Calculated properties

Task: estimate the MACE-MPA-0 (machine-learned potential) result for a neutral N vacancy in Zr3N4 in I-43d (28-atom cell, N-rich).
Answer: defect formation energy 3.4 eV

Task: estimate the PET-OMat-S (machine-learned potential) result for a neutral Ta-site vacancy (VTa) (next to 6 N) in Ta2Nb2CN3 in P3m1, #156 (32-atom supercell, referenced to the pure elements).
Answer: defect formation energy 3.7 eV

Task: estimate the DFT (LDA) result for a neutral O vacancy (4-fold site) in In2Ge2O7 in Fd-3m (44-atom cell, from the pure elements).
Answer: defect formation energy 4.6 eV

Task: estimate the DFT-PBEsol result for a neutral Al-on-Cu antisite in PtCuAl4 in I422 (24-atom cell, from the pure elements) (remark: doubtful: it includes the strain energy of another functional's geometry).
Answer: defect formation energy 0.5 eV

Q: What does MACE-MPA-0+D3(BJ) (machine-learned potential) give for a neutral Se-site vacancy (VSe) (next to 3 In) in InGaSe2 in P63mc, #186 (32-atom supercell, referenced to the pure elements)?
A: The defect formation energy is 2.1 eV.

Q: What does DFT-PBEsol give for a neutral Ti vacancy in KLaTi2O6 in Amm2 (40-atom cell, from the pure elements)?
A: The defect formation energy is 14.8 eV.

Task: estimate the LAK result for a neutral Al-site vacancy (VAl) (site 4 of 4) in Al4P3Sb in Cm, #8 (32-atom supercell, referenced to the pure elements) (remark: doubtful: it includes the strain energy of another functional's geometry).
Answer: defect formation energy 4.9 eV

Task: estimate the DFT-PBEsol result for a neutral Y-site vacancy (VY) (site 1 of 2) in Y2TaNbO8 in C2, #5 (24-atom supercell, referenced to the pure elements).
Answer: defect formation energy 14.9 eV

Q: What does PBE+D3(BJ) give for neutral antisite Sb on the S sublattice (SbS) in BiSbSTe2 in R3m, #160 (35-atom supercell, referenced to the pure elements)?
A: The defect formation energy is 1.7 eV.

Q: What does r²SCAN+rVV10 give for a neutral vanadium-site vacancy (v_V) in TiVS4 in P-3m1, #164 (in-plane strain: -2.4% biaxial, plane: (0001), cell size: 24 atoms, μi = μi(pure element)) (remark: doubtful: it includes the strain energy of another functional's geometry)?
A: The defect formation energy is 5.1 eV.

Q: What does DFT-PBE give for a neutral Hf vacancy in HfPtSi in Pnma (24-atom cell, from the pure elements) (remark: doubtful: it includes the strain energy of another functional's geometry)?
A: The defect formation energy is 3.6 eV.

Task: estimate the DFT-PBEsol result for neutral antisite Pb on the Se sublattice (PbSe) in Pb3HgSeTe3 in Amm2, #38 (32-atom supercell, referenced to the pure elements).
Answer: defect formation energy 1.5 eV

Task: estimate the DFT-r2SCAN result for a neutral O-site vacancy (VO) (site 1 of 5) in MgZn4O5 in Cm, #8 (30-atom supercell, referenced to the pure elements).
Answer: defect formation energy 4.2 eV

Task: estimate the DFT-r2SCAN result for a neutral Ti-site vacancy (VTi) (next to 2 C and 4 N) in Ti5CN4 in C2/m, #12 (30-atom supercell, referenced to the pure elements).
Answer: defect formation energy 4.3 eV

Q: What does DFT-PBE give for neutral antisite Se on the Te sublattice (SeTe) (site 3 of 3) in a sheet of BiSb3Se3Te3 (20-atom supercell, referenced to the pure elements)?
A: The defect formation energy is -0.2 eV.

Q: What does DFT-PBEsol give for a neutral Ga-site vacancy (VGa) (next to 4 Sb) in Ga2Al2AsSb3 in R3m, #160 (32-atom supercell, referenced to the pure elements)?
A: The defect formation energy is 1.9 eV.

Q: What does DFT-PBE give for a neutral Zn-site vacancy (VZn) in MgZnO2 in P3m1, #156 (36-atom supercell, referenced to the pure elements)?
A: The defect formation energy is 5.5 eV.

Task: estimate the DFT-PBE result for a neutral Zn vacancy in Zn2SSe in P-4m2 (under +3% of biaxial strain in the (001) plane, 32-atom cell, from the pure elements).
Answer: defect formation energy 3.6 eV

Q: What does DFT-PBE give for neutral antisite Al on the Ga sublattice (AlGa) (site 5 of 5) in Ga5Al3N8 in P3m1, #156 (48-atom supercell, referenced to the pure elements)?
A: The defect formation energy is -1.9 eV.

Q: What does DFT-PBE give for a neutral O-site vacancy (VO) (next to 1 Al) in In2GaAlO6 in P-6m2, #187 (30-atom supercell, referenced to the pure elements)?
A: The defect formation energy is 4.4 eV.

Task: estimate the PBE+D3(BJ) result for neutral antisite S on the Se sublattice (SSe) (site 2 of 2) in SnSSe in P3m1, #156 (24-atom supercell, referenced to the pure elements).
Answer: defect formation energy -0.3 eV

Q: What does BLYP give for neutral interstitial H (H_i) in Ru3MnO8 in C2/m, #12 (24-atom supercell, referenced to the pure elements) (remark: doubtful: it includes the strain energy of another functional's geometry)?
A: The defect formation energy is -0.1 eV.

Q: What does SevenNet-0 (machine-learned potential) give for a neutral Y-site vacancy (VY) in Y2O2Se in P-3m1, #164 (30-atom supercell, referenced to the pure elements)?
A: The defect formation energy is 9.3 eV.

Q: What does DFT-r2SCAN give for a neutral Al-site vacancy (VAl) (next to 1 As and 3 P) in Al5P4As in Cm, #8 (30-atom supercell, referenced to the pure elements)?
A: The defect formation energy is 5.2 eV.

Q: What does DFT-PBEsol give for a neutral B vacancy in LaB4C2 in P4/mmm (28-atom cell, from the pure elements) (remark: doubtful: it includes the strain energy of another functional's geometry)?
A: The defect formation energy is -0.8 eV.

Q: What does DFT-PBEsol give for neutral antisite S on the Ni sublattice (SNi) (4-fold site) in Ni3S4 in I41/amd, #141 (in the sulfur-rich limit, using a cell of 28 atoms)?
A: The defect formation energy is 1.6 eV.

Task: estimate the MACE-MPA-0 (machine-learned potential) result for neutral antisite Zn on the Ga sublattice (ZnGa) in CdZnGa4O8 in F-43m, #216 (28-atom supercell, referenced to the pure elements).
Answer: defect formation energy 2.3 eV

Task: estimate the DFT-PBEsol result for a neutral Te-site vacancy (VTe) in α-GeTe (in the tellurium-rich limit, using a cell of 32 atoms).
Answer: defect formation energy 2.2 eV

Q: What does PBE+D3(BJ) give for neutral antisite Se on the S sublattice (SeS) (site 4 of 4) in W3S4Se2 in P3m1, #156 (36-atom supercell, referenced to the pure elements)?
A: The defect formation energy is 0.6 eV.

Task: estimate the optB86b-vdW result for neutral antisite Nb on the Ti sublattice (NbTi) in TiTaNbC3 in P3m1, #156 (24-atom supercell, referenced to the pure elements) (remark: doubtful: it includes the strain energy of another functional's geometry).
Answer: defect formation energy 0.7 eV

Q: What does DFT (LDA) give for a neutral Te interstitial (Te_i) in WTaSe3Te in P3m1, #156 (24-atom supercell, referenced to the pure elements) (remark: doubtful: it includes the strain energy of another functional's geometry)?
A: The defect formation energy is 2.3 eV.

Q: What does PET-OMAD-S (machine-learned potential) give for a neutral Ti-site vacancy (VTi) in TiMoN2 in P-3m1, #164 (36-atom supercell, referenced to the pure elements)?
A: The defect formation energy is 3.4 eV.